Computed values

gaseous PHEt (name: ethylhydridophosphorus) was studied in binary-encounter-Bethe (BEB) theory on G0W0 levels//ωB97X-D3(BJ) (remark: not checked against measurements), where its σ_ion (total, electron impact, 70 eV) equals 10.4 Å², its σ_ion (total, electron impact, 100 eV) equals 9.80 Å², its σ_ion (total, electron impact, 200 eV) equals 7.46 Å², its σ_ion (total, electron impact, 500 eV) equals 4.23 Å² and its σ_ion (total, electron impact, 1000 eV) equals 2.53 Å².

gaseous SiFClBr (name: bromochlorofluorosilyl radical) was studied in binary-encounter-Bethe (BEB) theory on G0W0 levels//ωB97X-D3(BJ) (remark: not checked against measurements), where its σ_ion (total, electron impact, 70 eV) equals 11.1 Å², its σ_ion (total, electron impact, 100 eV) equals 10.7 Å², its σ_ion (total, electron impact, 200 eV) equals 8.39 Å², its σ_ion (total, electron impact, 500 eV) equals 4.89 Å² and its σ_ion (total, electron impact, 1000 eV) equals 2.96 Å².

gaseous BMe2(SiMe3) (name: dimethyl(trimethylsilyl)borane) was studied in binary-encounter-Bethe (BEB) theory on Hartree-Fock orbitals with an ωB97M-V threshold (remark: not checked against measurements), where its σ_ion (total, electron impact, 70 eV) equals 20.1 Å², its σ_ion (total, electron impact, 100 eV) equals 19.3 Å², its σ_ion (total, electron impact, 200 eV) equals 15.0 Å², its σ_ion (total, electron impact, 500 eV) equals 8.62 Å² and its σ_ion (total, electron impact, 1000 eV) equals 5.18 Å².

gaseous BCl(OEt) (name: chloro(ethoxo)boron) was studied in binary-encounter-Bethe (BEB) theory on G0W0 levels//ωB97X-D3(BJ) (remark: not checked against measurements), where its σ_ion (total, electron impact, 70 eV) equals 12.4 Å², its σ_ion (total, electron impact, 100 eV) equals 12.1 Å², its σ_ion (total, electron impact, 200 eV) equals 9.66 Å², its σ_ion (total, electron impact, 500 eV) equals 5.68 Å² and its σ_ion (total, electron impact, 1000 eV) equals 3.45 Å².

gaseous ZnMe2(NH3) (name: amminedimethylzinc) was studied in binary-encounter-Bethe (BEB) theory on G0W0 levels//ωB97X-D3(BJ) (remark: not checked against measurements), where its σ_ion (total, electron impact, 70 eV) equals 13.3 Å², its σ_ion (total, electron impact, 100 eV) equals 13.2 Å², its σ_ion (total, electron impact, 200 eV) equals 10.9 Å², its σ_ion (total, electron impact, 500 eV) equals 6.83 Å² and its σ_ion (total, electron impact, 1000 eV) equals 4.30 Å².

Within binary-encounter-Bethe (BEB) theory on G0W0 levels//ωB97X-D3(BJ), gaseous GeH3(hmds) (name: (bis(trimethylsilyl)amino)germane) (remark: not checked against measurements) is found to have a σ_ion (total, electron impact, 70 eV) of 33.1 Å², a σ_ion (total, electron impact, 100 eV) of 31.5 Å², a σ_ion (total, electron impact, 200 eV) of 24.2 Å², a σ_ion (total, electron impact, 500 eV) of 13.8 Å² and a σ_ion (total, electron impact, 1000 eV) of 8.29 Å².

Within binary-encounter-Bethe (BEB) theory on G0W0 levels//ωB97X-D3(BJ), gaseous GeH2(GeH3) (name: (germyl)dihydridogermanium) (remark: not checked against measurements) is found to have a σ_ion (total, electron impact, 70 eV) of 9.69 Å², a σ_ion (total, electron impact, 100 eV) of 8.80 Å², a σ_ion (total, electron impact, 200 eV) of 6.32 Å², a σ_ion (total, electron impact, 500 eV) of 3.43 Å² and a σ_ion (total, electron impact, 1000 eV) of 2.01 Å².

Within binary-encounter-Bethe (BEB) theory on G0W0 levels//ωB97X-D3(BJ), gaseous Nb(NH2)5 (name: pentaamidoniobium) (remark: not checked against measurements) is found to have a σ_ion (total, electron impact, 70 eV) of 21.1 Å², a σ_ion (total, electron impact, 100 eV) of 20.5 Å², a σ_ion (total, electron impact, 200 eV) of 16.3 Å², a σ_ion (total, electron impact, 500 eV) of 9.61 Å² and a σ_ion (total, electron impact, 1000 eV) of 5.83 Å².

gaseous SnCl(NH2) (name: amidochlorotin) was studied in binary-encounter-Bethe (BEB) theory on G0W0 levels//ωB97X-D3(BJ) (remark: not checked against measurements), where its σ_ion (total, electron impact, 70 eV) equals 10.8 Å², its σ_ion (total, electron impact, 100 eV) equals 10.1 Å², its σ_ion (total, electron impact, 200 eV) equals 7.64 Å², its σ_ion (total, electron impact, 500 eV) equals 4.31 Å² and its σ_ion (total, electron impact, 1000 eV) equals 2.57 Å².

Within binary-encounter-Bethe (BEB) theory on G0W0 levels//ωB97X-D3(BJ), gaseous Hf(SiMe3)Cl3 (name: trichloro(trimethylsilyl)hafnium) (remark: not checked against measurements) is found to have a σ_ion (total, electron impact, 70 eV) of 27.8 Å², a σ_ion (total, electron impact, 100 eV) of 26.5 Å², a σ_ion (total, electron impact, 200 eV) of 20.4 Å², a σ_ion (total, electron impact, 500 eV) of 11.6 Å² and a σ_ion (total, electron impact, 1000 eV) of 6.97 Å².

gaseous GaCl (name: gallium monochloride) was studied in binary-encounter-Bethe (BEB) theory on G0W0 levels//ωB97X-D3(BJ) (remark: not checked against measurements), where its σ_ion (total, electron impact, 70 eV) equals 6.94 Å², its σ_ion (total, electron impact, 100 eV) equals 6.62 Å², its σ_ion (total, electron impact, 200 eV) equals 5.26 Å², its σ_ion (total, electron impact, 500 eV) equals 3.25 Å² and its σ_ion (total, electron impact, 1000 eV) equals 2.05 Å².

Within binary-encounter-Bethe (BEB) theory on G0W0 levels//ωB97X-D3(BJ), gaseous WCl5(NiPr2) (name: pentachloro(diisopropylamido)tungsten) (remark: not checked against measurements) is found to have a σ_ion (total, electron impact, 70 eV) of 42.2 Å², a σ_ion (total, electron impact, 100 eV) of 40.6 Å², a σ_ion (total, electron impact, 200 eV) of 31.6 Å², a σ_ion (total, electron impact, 500 eV) of 18.3 Å² and a σ_ion (total, electron impact, 1000 eV) of 11.0 Å².

gaseous SiH2(AsH3) (name: (arsine)dihydridosilicon) was studied in binary-encounter-Bethe (BEB) theory on G0W0 levels//ωB97X-D3(BJ) (remark: not checked against measurements), where its σ_ion (total, electron impact, 70 eV) equals 10.5 Å², its σ_ion (total, electron impact, 100 eV) equals 9.50 Å², its σ_ion (total, electron impact, 200 eV) equals 6.81 Å², its σ_ion (total, electron impact, 500 eV) equals 3.70 Å² and its σ_ion (total, electron impact, 1000 eV) equals 2.17 Å².

Within binary-encounter-Bethe (BEB) theory on Hartree-Fock orbitals with an ωB97M-V threshold, gaseous Hf(SiH3)(NMe2)3 (name: tris(dimethylamido)(silyl)hafnium) (remark: not checked against measurements) is found to have a σ_ion (total, electron impact, 70 eV) of 31.5 Å², a σ_ion (total, electron impact, 100 eV) of 30.5 Å², a σ_ion (total, electron impact, 200 eV) of 24.1 Å², a σ_ion (total, electron impact, 500 eV) of 14.0 Å² and a σ_ion (total, electron impact, 1000 eV) of 8.49 Å².

gaseous CoS (name: cobalt monosulfide) was studied in binary-encounter-Bethe (BEB) theory on Hartree-Fock orbitals with an ωB97M-V threshold (remark: not checked against measurements), where its σ_ion (total, electron impact, 70 eV) equals 7.72 Å², its σ_ion (total, electron impact, 100 eV) equals 7.43 Å², its σ_ion (total, electron impact, 200 eV) equals 6.04 Å², its σ_ion (total, electron impact, 500 eV) equals 3.75 Å² and its σ_ion (total, electron impact, 1000 eV) equals 2.35 Å².

Within binary-encounter-Bethe (BEB) theory on G0W0 levels//ωB97X-D3(BJ), gaseous PH(NHMe)2 (name: bis(methylamino)phosphine) (remark: not checked against measurements) is found to have a σ_ion (total, electron impact, 70 eV) of 15.6 Å², a σ_ion (total, electron impact, 100 eV) of 15.0 Å², a σ_ion (total, electron impact, 200 eV) of 11.7 Å², a σ_ion (total, electron impact, 500 eV) of 6.81 Å² and a σ_ion (total, electron impact, 1000 eV) of 4.10 Å².

Within binary-encounter-Bethe (BEB) theory on G0W0 levels//ωB97X-D3(BJ), gaseous IrHCl3 (name: trichlorohydridoiridium) (remark: not checked against measurements) is found to have a σ_ion (total, electron impact, 70 eV) of 16.7 Å², a σ_ion (total, electron impact, 100 eV) of 16.1 Å², a σ_ion (total, electron impact, 200 eV) of 12.6 Å², a σ_ion (total, electron impact, 500 eV) of 7.30 Å² and a σ_ion (total, electron impact, 1000 eV) of 4.40 Å².

gaseous WHEt5 (name: pentaethylhydridotungsten) was studied in binary-encounter-Bethe (BEB) theory on Hartree-Fock orbitals with an ωB97M-V threshold (remark: not checked against measurements), where its σ_ion (total, electron impact, 70 eV) equals 33.9 Å², its σ_ion (total, electron impact, 100 eV) equals 32.9 Å², its σ_ion (total, electron impact, 200 eV) equals 25.9 Å², its σ_ion (total, electron impact, 500 eV) equals 15.0 Å² and its σ_ion (total, electron impact, 1000 eV) equals 9.09 Å².

Within binary-encounter-Bethe (BEB) theory on G0W0 levels//ωB97X-D3(BJ), gaseous MoI4 (name: molybdenum tetraiodide) (remark: not checked against measurements) is found to have a σ_ion (total, electron impact, 70 eV) of 27.2 Å², a σ_ion (total, electron impact, 100 eV) of 24.9 Å², a σ_ion (total, electron impact, 200 eV) of 18.1 Å², a σ_ion (total, electron impact, 500 eV) of 10.0 Å² and a σ_ion (total, electron impact, 1000 eV) of 5.91 Å².

gaseous AuBr (name: gold monobromide) was studied in binary-encounter-Bethe (BEB) theory on G0W0 levels//ωB97X-D3(BJ) (remark: not checked against measurements), where its σ_ion (total, electron impact, 70 eV) equals 11.1 Å², its σ_ion (total, electron impact, 100 eV) equals 10.7 Å², its σ_ion (total, electron impact, 200 eV) equals 8.44 Å², its σ_ion (total, electron impact, 500 eV) equals 4.96 Å² and its σ_ion (total, electron impact, 1000 eV) equals 3.01 Å².

gaseous V(O)H (name: hydridooxovanadium) was studied in binary-encounter-Bethe (BEB) theory on G0W0 levels//ωB97X-D3(BJ) (remark: not checked against measurements), where its σ_ion (total, electron impact, 70 eV) equals 6.36 Å², its σ_ion (total, electron impact, 100 eV) equals 6.35 Å², its σ_ion (total, electron impact, 200 eV) equals 5.35 Å², its σ_ion (total, electron impact, 500 eV) equals 3.33 Å² and its σ_ion (total, electron impact, 1000 eV) equals 2.07 Å².

Within binary-encounter-Bethe (BEB) theory on G0W0 levels//ωB97X-D3(BJ), gaseous Zn(OH)(dmap) (name: (1-dimethylamino-2-propoxo)(hydroxo)zinc) (remark: not checked against measurements) is found to have a σ_ion (total, electron impact, 70 eV) of 22.1 Å², a σ_ion (total, electron impact, 100 eV) of 22.3 Å², a σ_ion (total, electron impact, 200 eV) of 18.9 Å², a σ_ion (total, electron impact, 500 eV) of 11.9 Å² and a σ_ion (total, electron impact, 1000 eV) of 7.44 Å².

gaseous ZnMe2(NCMe) (name: (acetonitrile)dimethylzinc) was studied in binary-encounter-Bethe (BEB) theory on G0W0 levels//ωB97X-D3(BJ) (remark: not checked against measurements), where its σ_ion (total, electron impact, 70 eV) equals 16.4 Å², its σ_ion (total, electron impact, 100 eV) equals 16.2 Å², its σ_ion (total, electron impact, 200 eV) equals 13.4 Å², its σ_ion (total, electron impact, 500 eV) equals 8.32 Å² and its σ_ion (total, electron impact, 1000 eV) equals 5.21 Å².

Within binary-encounter-Bethe (BEB) theory on G0W0 levels//ωB97X-D3(BJ), gaseous SiCl(OMe)2 (name: chlorodimethoxosilicon) (remark: not checked against measurements) is found to have a σ_ion (total, electron impact, 70 eV) of 15.6 Å², a σ_ion (total, electron impact, 100 eV) of 15.3 Å², a σ_ion (total, electron impact, 200 eV) of 12.3 Å², a σ_ion (total, electron impact, 500 eV) of 7.26 Å² and a σ_ion (total, electron impact, 1000 eV) of 4.41 Å².